Computed values

LDA run on NaZnCO₃F in P-6m2, at 2 GPa finished: mean electron effective mass = 0.43 m_e
PBE run on Na₃H₆VO₇ in R3 finished: mean electron effective mass = 4.71 m_e
r2SCAN run on CuCl₂, 2D slab, -3% uniaxial strain in its plane, at right angles to a shortest lattice vector (remark: doubtful) finished: electron affinity = 6.30 eV
Stillinger-Weber (force field) run on Cd₂Hg₅S₇ in R3m (remark: without LO-TO splitting) finished: highest zone-center phonon frequency = 369 cm-1
PET-OMAD-S (machine-learned potential) run on CoAgCu₂Al₆ in P3m1, +6.75% shear strain between [1-100] and [11-20] finished: energy relative to the unstrained cell = 11.84 meV/atom, shear stress = 3.695 GPa
PBE run on WMoN₂ in Pmm2, +1% biaxial strain in the (001) plane finished: lattice constant a = 2.898 Å, lattice constant b = 2.906 Å, lattice constant c = 4.944 Å, density = 12.28 g/cm³, mean distance to the nearest neighbour = 2.185 Å, shortest distance from N to its first shell of neighbours = 2.160 Å
PW91 run on CO₂ in C2 finished: computed smallest direct gap = 7.290 eV
PBE+D3 run on GeSiN2O in Cm, -3% uniaxial strain along [100] (remark: doubtful) finished: hole mass (harmonic mean over directions) = 3.439 m_e
LDA (VWN) run on Bi2Te3-type In₂Te₃ finished: density of states within about 0.2 eV of the Fermi level = 0.316 states/eV per atom
r2SCAN run on Cd3ZnSe4 in Pc finished: hole mass (harmonic mean over directions) = 0.280 m_e, energy relative to the P21 order = 3.052 meV/atom
HSE06+D3(BJ) run on 1T-SnSe₂ in P-3m1, +1% biaxial strain in the (0001) plane finished: computed smallest direct gap = 1.288 eV; vs measured: unstrained SnSe2 (CdI2 type, P-3m1): smallest direct gap 1.62 eV (single crystal, 300 K, forbidden direct transitions, optical absorption edge)
MACE-MPA-0 (machine-learned potential) run on TaNb₃C₃ in R3m finished: volume = 12.5 Å³/atom